Computed values

formula	space group	theory	result
BrCe₂ClO₂	#99	r2SCAN+U	nearest-neighbour Ce–O distance 2.36 Å; nearest-neighbour Ce–Cl distance 3.18 Å; nearest-neighbour Ce–Br distance 3.27 Å
Br₇K₃Sn₂	#139	HSE06	computed Eg (direct) 1.24 eV; computed band gap including spin-orbit coupling 1.02 eV; computed minimum vertical band gap in the presence of SOC 1.02 eV
Ag₆GaMg	#123	r2SCAN	orbital-resolved DOS at EF for Ag 4d (eV⁻¹ per Ag atom) 0.043; orbital-resolved DOS at EF for Ga 4s (eV⁻¹ per Ga atom) 0.086; orbital-resolved DOS at EF for Ga 4p (eV⁻¹ per Ga atom) 0.55
In₂Rh₄ScZn	#123	r2SCAN	electric field gradient Vzz at Sc -0.13 ×10²¹ V/m²; EFG asymmetry (Sc) 0.00; size of the Sc NMR quadrupolar coupling CQ 0.675 MHz; highest zero-field quadrupole resonance frequency of the Sc nuclei 0.145 MHz; electric field gradient Vzz at Rh -2.02 ×10²¹ V/m²; EFG asymmetry (Rh) 0.26
GeS₃SeZr	#36	r2SCAN+rVV10 shifted to the HSE06 gap	computed absorption edge offset above Eg 0.32 eV; energy at which direct absorption first reaches 10 per micrometre 2.18 eV; α_direct at λ = 589 nm 6.1 per μm; photovoltaic efficiency limit of a 0.5 μm film from direct optical transitions 23.0 %
In₃La₂Te₆Y	#12	r2SCAN+rVV10	electron band mass 0.70 mₑ
BaBr₈Co₂Cs	#2	HSE06	maximum absolute local magnetic moment on Co (atomic-sphere integration) 2.62 Bohr magnetons; maximum absolute local magnetic moment on Br (atomic-sphere integration) 0.34 Bohr magnetons
AgCu₂Ga₈	#12	r2SCAN	Cu 3d PDOS per atom integrated over occupied states 9.7; EF-referenced center of mass of the occupied Cu 3d partial DOS -3.89 eV; Ag 4d PDOS per atom integrated over occupied states 9.8; EF-referenced center of mass of the occupied Ag 4d partial DOS -5.24 eV; Ga 4s PDOS per atom integrated over occupied states 1.2; EF-referenced center of mass of the occupied Ga 4s partial DOS -6.02 eV
Ca(HF)(AsF6)2	P21/c	r2SCAN shifted to the HSE06 gap	energy at which direct absorption first reaches 1 per micrometre 8.48 eV; computed absorption edge offset above Eg 0.43 eV; energy at which direct absorption first reaches 10 per micrometre 8.96 eV; α_direct at λ = 589 nm 0.00 per μm; photovoltaic efficiency limit of a 0.5 μm film from direct optical transitions 0.0 %
Au₄LaMg₂Zn	#166	r2SCAN	lightness in the CIE L*a*b* color space 84; a* (CIELAB colour) 3; yellowness (b*) -3; chroma (C*ab) 5
HfIr₆Zn₅	#65	r2SCAN	atomic volume 14.1 Å³/atom
Cd₂ScSn	#123	r2SCAN	formation energy from the elements -0.36 eV atom⁻¹